Calculated properties

r2SCAN+U run on AlVF5 in Immm finished: conduction-band effective mass = 8.20 mₑ
r2SCAN+rVV10 run on Bi5O7F in P-1 finished: conduction-band effective mass = 1.10 mₑ
r²SCAN run on Ba3Pb2MgO6 in P-3m1 finished: conduction-band effective mass = 0.50 mₑ
r2SCAN+rVV10 run on trigonal Ba₃Po₂Se in P3̄m1 finished: conduction-band effective mass = 0.39 mₑ
r2SCAN+rVV10 run on trigonal Li₂AtBr in P3m1 finished: conduction-band effective mass = 0.34 mₑ
r2SCAN+rVV10 run on triclinic C₈H₁₀O₃ in P1̄ finished: conduction-band effective mass = 5.00 mₑ
r2SCAN+U run on Ti3VO8 in C222 finished: conduction-band effective mass = 5.90 mₑ
r²SCAN run on orthorhombic GaNb₃O₉ in Pmc2₁ finished: conduction-band effective mass = 1.50 mₑ
r2SCAN+rVV10 run on cubic Fr₂HgSe in Fm3̄m finished: conduction-band effective mass = 0.30 mₑ
r2SCAN+U+rVV10 run on monoclinic CoPdCl₄ in C2/c finished: conduction-band effective mass = 2.10 mₑ
r2SCAN+rVV10 run on monoclinic LiSr₂CeTe₄ in P2/m finished: conduction-band effective mass = 0.67 mₑ
r2SCAN+rVV10 run on monoclinic CaH₂At₂ in C2/m finished: conduction-band effective mass = 0.81 mₑ
r²SCAN run on trigonal LaCu₂InO₄ in P3̄m1 finished: conduction-band effective mass = 0.52 mₑ
r2SCAN+rVV10 run on monoclinic Al₂Sn₂Se₅ in C2/m finished: conduction-band effective mass = 0.41 mₑ
r2SCAN+rVV10 run on Sr5Mo2P7 in P-1 finished: conduction-band effective mass = 1.20 mₑ
r2SCAN+U run on trigonal PbZnMnF₆ in P3̄1c finished: conduction-band effective mass = 0.63 mₑ
r2SCAN+rVV10 run on cubic ordered FrBr₀.₇₅Cl₀.₂₅ in Pm3̄m finished: conduction-band effective mass = 0.35 mₑ
r2SCAN+rVV10 run on trigonal Zr₃TeBr₇ in P3m1 finished: conduction-band effective mass = 6.80 mₑ
r2SCAN+rVV10 run on trigonal Cm₂GeCl₂ in P3̄m1 finished: conduction-band effective mass = 0.36 mₑ
r2SCAN+U run on β-NiC₂O₄ finished: conduction-band effective mass = 3.20 mₑ
r2SCAN+rVV10 run on orthorhombic RbTlCu₂Cl₄ in I222 finished: conduction-band effective mass = 2.70 mₑ
r²SCAN run on BaSrSi4 in Pnma finished: conduction-band effective mass = 0.57 mₑ
r2SCAN+U run on Ba2Ac2Mn4O11 in Cmmm finished: conduction-band effective mass = 0.64 mₑ
r²SCAN run on Hf2RuPdBi2 in I-42d finished: conduction-band effective mass = 0.17 mₑ